First-principles data

With HSE06, we obtain for rhombohedral PtCu$_6$(10-11) surface (R-3m) (10.4 Å thick film) a work function of 4.26 eV.

With PBEsol, we obtain for the (100) surface of LaIr2Al2 (P4/nmm) (6.4 Å film) a work function of 4.06 eV.

Calculations on the (10-10) surface of Ca5ZnPb3 (P63/mcm) (8.1 Å film) with LDA yield a work function of 3.68 eV.

With r²SCAN, we obtain for hexagonal TiPo(10-10) surface (P6$_3$/mmc) (9.7 Å thick film) a work function of 3.86 eV.